First-principles data

In3LiAs2S2 [P-4m2]
functional: PET-MAD-S 1.6 (machine-learned potential)
lowest ω_opt(Γ) (< 0 if imaginary): 49.17 cm^-1

TaMnNi2 intermetallic [P4/mmm]
functional: PBEsol
lowest ω_opt(Γ) (< 0 if imaginary): 155.6 cm^-1

tantalum tungsten nitride (TaWN2) [P-6m2]
functional: PBEsol
lowest ω_opt(Γ) (< 0 if imaginary): 128.9 cm^-1

Ta3Pd intermetallic [Cmmm]
functional: PBEsol
lowest ω_opt(Γ) (< 0 if imaginary): 62.01 cm^-1

mercury zinc selenide (HgZn6Se7) [R3m]
functional: PET-OMat-S (machine-learned potential)
lowest ω_opt(Γ) (< 0 if imaginary): 21.66 cm^-1

strontium gold selenide (SrAuSe2) [C2/m]
functional: MACE-MPA-0 (machine-learned potential)
lowest ω_opt(Γ) (< 0 if imaginary): 20.01 cm^-1

V2CuGa [Ama2]
functional: MACE-MPA-0 (machine-learned potential)
lowest ω_opt(Γ) (< 0 if imaginary): 76.65 cm^-1

Fe2Sr3O4Br2 [I4/mmm]
functional: PBEsol
lowest ω_opt(Γ) (< 0 if imaginary): 55.27 cm^-1

lead mercury telluride (Pb3HgTe4) [P4/mmm]
functional: GFN1-xTB (tight binding)
lowest ω_opt(Γ) (< 0 if imaginary): 25.40 cm^-1

hafnium zirconium nitride (Hf2ZrN) [Cmmm]
functional: HSE06
lowest ω_opt(Γ) (< 0 if imaginary): 114.7 cm^-1

Hf2GeSiO8 [P2/m]
functional: MACE-MPA-0 (machine-learned potential)
lowest ω_opt(Γ) (< 0 if imaginary): 98.78 cm^-1

LiTbNiSn [F-43m]
functional: PET-OMat-S (machine-learned potential)
lowest ω_opt(Γ) (< 0 if imaginary): 139.3 cm^-1